Simulation summary

Within DFT-PBE, gallium aluminum nitride (Ga3AlN4) in P3m1, trigonal is found to have a lowest optical phonon at the zone centre (negative if imaginary) of 108.5 cm⁻¹, a mean electronic relative permittivity of 5.546, a long-wavelength refractive index (mean over directions) of 2.355 and a birefringence (extraordinary less ordinary index) of 0.036.

Within DFT (LDA), InCuAl2O4 in P-6m2 is found to have a lowest optical phonon at the zone centre (negative if imaginary) of 59.88 cm⁻¹.

Within PET-MAD-S 1.6 (machine-learned potential), tantalum molybdenum carbide (Ta4MoC5) in R-3m, rhombohedral is found to have a lowest optical phonon at the zone centre (negative if imaginary) of 71.66 cm⁻¹.

indium gallium aluminum nitride (InGa3AlN5) in Cm, monoclinic was studied in SevenNet-l3i5+D3(BJ) (machine-learned potential), where its lowest optical phonon at the zone centre (negative if imaginary) equals 107.6 cm⁻¹.

Within DFT-PBE, SiGe in R-3m, rhombohedral (+2% uniaxial strain along [11-20]) is found to have a lowest optical phonon at the zone centre (negative if imaginary) of 82.91 cm⁻¹.

Within DFT-PBEsol, GaAlNP in R3m (at 2.5 GPa) is found to have a lowest optical phonon at the zone centre (negative if imaginary) of 116.0 cm⁻¹.

Ga7AlP3As5 in Pm was studied in PET-OMAD-S (machine-learned potential), where its lowest optical phonon at the zone centre (negative if imaginary) equals 48.79 cm⁻¹.

tantalum tungsten boride (TaWB2) in R-3m, rhombohedral was studied in PET-OMAD-S (machine-learned potential), where its lowest optical phonon at the zone centre (negative if imaginary) equals 114.5 cm⁻¹.

aluminum sulfide (Al2S3) in R-3, rhombohedral was studied in DFT-PBE, where its lowest optical phonon at the zone centre (negative if imaginary) equals 160.8 cm⁻¹.

Within rigid-ion Morse (force field), lithium magnesium zirconium oxide (Li2MgZrO4) in I-4m2, tetragonal (+0.8% uniaxial strain along [001]) is found to have a lowest optical phonon at the zone centre (negative if imaginary) of -153.8 cm⁻¹.

CdPbSeTe in P3m1, trigonal was studied in MACE-MPA-0 (machine-learned potential), where its lowest optical phonon at the zone centre (negative if imaginary) equals 15.67 cm⁻¹.

W2Mo2S5Se3 in P3m1, trigonal (+1.2% biaxial strain in the (0001) plane) was studied in GFN1-xTB (tight binding) (remark: doubtful: it relaxed to a cell whose proportions differ from the given one's by over 8%), where its lowest optical phonon at the zone centre (negative if imaginary) equals 13.24 cm⁻¹.

Within DFT-PBE, hcp Ni in P63/mmc, hexagonal is found to have a lowest optical phonon at the zone centre (negative if imaginary) of 140.8 cm⁻¹.

Within PET-OMat-S (machine-learned potential), intermetallic TiW in Cmmm, orthorhombic (-1% biaxial strain in the (001) plane) is found to have a lowest optical phonon at the zone centre (negative if imaginary) of 141.8 cm⁻¹.

Within MACE-MPA-0+D3(BJ) (machine-learned potential), 1T-HfSe2 in P-3m1 is found to have a lowest optical phonon at the zone centre (negative if imaginary) of 121.6 cm⁻¹.

Al6P5As in P-4m2, tetragonal (at 2 GPa) was studied in DFT-PBEsol, where its lowest optical phonon at the zone centre (negative if imaginary) equals 75.03 cm⁻¹.

barium tin vanadium oxide (Ba2SnVO6) in P4/mmm, tetragonal was studied in PET-OMat-S (machine-learned potential), where its lowest optical phonon at the zone centre (negative if imaginary) equals -486.2 cm⁻¹.

YLi2B2C in I4/mmm was studied in PET-OMat-S (machine-learned potential), where its lowest optical phonon at the zone centre (negative if imaginary) equals 110.0 cm⁻¹.

Ta4Al3C6 in P63/mmc was studied in MACE-MPA-0 (machine-learned potential), where its lowest optical phonon at the zone centre (negative if imaginary) equals 29.43 cm⁻¹.

A sheet of GeS (+2.4% uniaxial strain in its plane, at right angles to a shortest lattice vector) was studied in DFT (LDA), where its lowest optical phonon at the zone centre (negative if imaginary) equals 78.80 cm⁻¹.

tin germanide (SnGe) in P63mc, hexagonal was studied in SCAN, where its lowest optical phonon at the zone centre (negative if imaginary) equals 41.81 cm⁻¹.

ZrHf2SSe5 in P3m1, trigonal (-0.5% uniaxial strain along [0001]) was studied in rVV10, where its lowest optical phonon at the zone centre (negative if imaginary) equals 19.09 cm⁻¹.

Within SevenNet-l3i5 (machine-learned potential), SnSiO4 in P21, monoclinic is found to have a lowest optical phonon at the zone centre (negative if imaginary) of -28.76 cm⁻¹.

Within PET-MAD-S 1.6 (machine-learned potential), zinc mercury sulfide (ZnHgS2) in P4/mmm, tetragonal is found to have a lowest optical phonon at the zone centre (negative if imaginary) of -87.81 cm⁻¹.

potassium lanthanum ruthenium oxide (KLaRu2O6) in P4/mmm, tetragonal was studied in SevenNet-l3i5 (machine-learned potential), where its lowest optical phonon at the zone centre (negative if imaginary) equals 40.98 cm⁻¹.

Within SevenNet-0+D3(BJ) (machine-learned potential), HfSi6C7 in R3m is found to have a lowest optical phonon at the zone centre (negative if imaginary) of 49.47 cm⁻¹.

Within DFT-PBEsol, TlGaPAs in Pmm2, orthorhombic (-1% uniaxial strain along [001]) is found to have a lowest optical phonon at the zone centre (negative if imaginary) of 47.53 cm⁻¹.

indium scandium aluminum nitride (InSc3Al2N6) in P3m1, trigonal was studied in PET-OMAD-S (machine-learned potential), where its lowest optical phonon at the zone centre (negative if imaginary) equals 49.14 cm⁻¹.

MgLu2O4 in I4/mmm was studied in SevenNet-0 (machine-learned potential), where its lowest optical phonon at the zone centre (negative if imaginary) equals -174.1 cm⁻¹.

A two-dimensional crystal of molybdenum selenide (MoSe2) was studied in DFT (LDA), where its lowest optical phonon at the zone centre (negative if imaginary) equals 170.2 cm⁻¹.

Within DFT-r2SCAN, GeTiO4 in P63mc, hexagonal is found to have a lowest optical phonon at the zone centre (negative if imaginary) of -56.54 cm⁻¹, a mean electronic relative permittivity of 2.516, a long-wavelength refractive index (mean over directions) of 1.586 and a birefringence (extraordinary less ordinary index) of 0.003.

magnesium cadmium telluride (MgCdTe2) in P-4m2, tetragonal (-0.8% uniaxial strain along [001]) was studied in DFT-PBE, where its lowest optical phonon at the zone centre (negative if imaginary) equals 43.88 cm⁻¹.